CdTe (space group P42/mnm) was studied in B3PW91, where its theoretical band-gap energy equals 1.91 eV. Experiment gives CdTe (F-43m) a band gap of 1.4 eV (p-type electrode).

Within r2SCAN, orthorhombic Bi$_{4}$O$_{4}$TeSe (space group Cmmm, no. 65) is found to have a hole effective mass (harmonic mean over directions) of 0.431 m_0 and a mixing enthalpy with respect to I4/mmm Bi$_{2}$O$_{2}$Se and I4/mmm Bi$_{2}$O$_{2}$Te of 7.941 meV/atom.